C17H12Cl2FeO in P-1; r²SCAN+rVV10; average Bader charge of Fe 0.84 e; average Bader charge of H 0.09 e; average Bader charge of C -0.02 e; average Bader charge of O -1.19 e; average Bader charge of Cl -0.23 e
Sc4Mg5Pd2 in P2/m; r²SCAN; average Bader charge of Sc 1.28 e; average Bader charge of Mg 0.10 e; average Bader charge of Pd -2.82 e
Sc2Pd2Ge in C2/c; r²SCAN; average Bader charge of Sc 1.59 e; average Bader charge of Pd -1.08 e; average Bader charge of Ge -1.02 e
C12H33F12N6NaO12Si2 in P-1; r²SCAN+rVV10; average Bader charge of F -0.87 e
C18H12FeN5O3 in P21; r²SCAN+rVV10; average Bader charge of Fe 1.33 e; average Bader charge of C 0.32 e; average Bader charge of O -0.97 e; average Bader charge of N -1.04 e; average Bader charge of H 0.09 e
ScZr2TiN4 in P2/m; r²SCAN; average Bader charge of Sc 1.79 e; average Bader charge of Zr 2.04 e; average Bader charge of Ti 1.82 e; average Bader charge of N -1.92 e
Ta14NbAl in Cmmm; r²SCAN; average Bader charge of Ta 0.00 e; average Bader charge of Nb 0.06 e; average Bader charge of Al -0.06 e
SmPdSb2 in P4/nmm; r²SCAN; average Bader charge of Sm 1.57 e; average Bader charge of Pd -0.61 e; average Bader charge of Sb -0.48 e